Compound	Space group	System	Method	Result
Cd2Hg2SSe3	Pm, monoclinic	tellurium dopant on a sulfur site (Te_S), 1-in-4 replacement	HSEsol	calculated largest energy gap near the Fermi level 0.582 eV; calculated HOMO-LUMO energy gap ΔE_HL 0.582 eV
Sr3ZrFe2O9	P-3m1, trigonal	neutral iron-site vacancy (V_Fe), 45 atoms per supercell	PBEsol+DMFT	long-time d-shell moment in the paramagnet (maximum over sites) 3.118 μ_B; max. instantaneous d moment 3.356 μ_B